DFT results

HSE06 hybrid DFT run on P21/c ZrO2 with 6.25% of the cations replaced by Y and 6.25% by Nb, relaxed lattice parameters and positions (zero stress), one Zr28Y2Nb2O64 SQS, no configurational averaging (remark: not checked against measurements) finished: shortest lattice parameter of the pseudocubic cell = 5.155 angstrom, intermediate edge length of the pseudocubic cell = 5.201 angstrom, max(apc, bpc, cpc) = 5.332 angstrom
r2SCAN+rVV10 run on layered hexagonal (held flat) GaN with Ca on 4.17% of the cation sites and Si on 4.17% of the cation sites, stress-free, one quasi-random Ga44Ca2Si2N48 cell (remark: not checked against measurements) finished: total energy difference with respect to the wurtzite phase = 471.7 meV per formula unit
r2SCAN meta-GGA run on amorphous In-Zn oxide (In:Zn = 1:5), Zn atom (bonded to 4 O; to 5 O without the defect; 2.41 Å from the defect) at interstitial H (charge +1; as a hydroxyl; nearest metals Zn at 2.4 Å, Zn at 2.5 Å, Zn at 2.6 Å, Zn at 2.6 Å and Zn at 2.7 Å) (remark: not checked against measurements; a learned potential made the glass; includes a lasting rearrangement of the glass; without the cell's charged background, about 0.2 eV higher per unit of positive charge; with the core hole its sign may differ) finished: initial-state Zn 1s core-level binding energy shift relative to the Zn average in the defect-free film = -0.39 eV, initial-state Zn 1s core-level binding energy shift relative to the same atom in the defect-free structure = 0.13 eV
HSE06 ΔSCF on r2SCAN+rVV10 geometries run on bare Si(100) p(2×2) surface with tilted dimers, surface Si atom (bonded to 3 Si, and to Cl of the adsorbate; 0.4 Å below the adsorbate-free surface's top heavy atom; one of 2 alike) beside intact adsorbed AlMeCl2, adsorption density 0.85 nm⁻² (remark: its lab check passed, but had no case like this; at best metastable, as a reacted form is lower) finished: silicon 2p3/2 ionisation energy referred to the adsorbate-free surface's vacuum level after calibration against a single measured line = 105.23 eV, Si 2p3/2 core-level shift with respect to the substrate line = 0.94 eV
optB88-vdW//rev-vdW-DF2 run on reaction AlH2(iPr-amd)* → AlH(iPr-amd)* + H* on Al/Ni-terminated NiAl(110), iPr-amd: N,N'-diisopropylacetamidinate (remark: the same calculation in rev-vdW-DF2 missed its lab check) finished: barrier height from the adsorbed reactant to the transition state = 0.07 eV, transition-state level on the energy profile, with the gas-phase reactant as zero = -2.18 eV
r2SCAN-D4/SMD//B3LYP-D4 run on Si-Si bond oxidation in an aqueous medium with HO2⁻ as the oxidant (silicon represented by a Si(SiH3)(OH)2-SiH3 cluster), multistep oxidation in 1 M etchant with 3 extra explicit solvent waters (remark: this method missed its lab check; the change with temperature is unreliable) finished: base-10 logarithm of the per-bond Eyring rate in s⁻¹ at 80 °C and an etchant concentration of 1 mol L⁻¹ = 7.7
transition-state theory on optB88-vdW//r2SCAN+rVV10 run on clean (110) facet of W, dicarbonyl(methylcyclopentadienyl)(nitrosyl)molybdenum adsorbed on a full inhibitor layer of (dimethylamino)trimethylsilane (bound by SiMe3(NMe2) → SiC5H14N* + ½ H2; 2.0 per nm²), supercell area 1.48 nm², p_gas = 10 Pa (remark: not checked against measurements; with estimated vibrations) finished: log10 of the equilibrium site occupancy (fraction of sites) by the intact molecule at 250 °C, neglecting reactions = -7.4
ωB97X-D3(BJ) run on gaseous Rh(C2H4)2I finished: permanent electric dipole moment (μ) = 5.03 D